Crystal	Space group	Case	Method	Remark	Result
wurtzite AlN	P63mc	Hf on Al's site next to a vacancy of Al, charge +1, spin 3/2, about Cs symmetry, nucleus: Al with 4 N at 1.87 to 1.88 Å, 1.88 Å from the atom with the most spin, mean of 2 alike	hybrid DFT (HSE06)	the ground state is unsure	quadrupole coupling eQVzz/h of ²⁷Al 2.97 MHz; field-gradient asymmetry η 0.78; net spin on the atom (in its Voronoi cell) 0.000 electrons; net s spin on the atom (in its PAW sphere) -0.003 electrons; net p spin on the atom (in its PAW sphere) -0.005 electrons; net d spin on the atom (in its PAW sphere) 0.004 electrons
sapphire (Al2O3)	-	hafnium–silicon complex (HfAl–SiAl), charge +1, spin 1/2, about C3 symmetry, nucleus: Al with 6 O at 1.81 to 2.01 Å, 3.8 Å from the atom with the most spin, mean of 3 alike	hybrid DFT (HSE06)	this charge is never the stable one; the sign means little, as η is near 1	quadrupole coupling eQVzz/h of ²⁷Al -4.11 MHz; field-gradient asymmetry η 0.95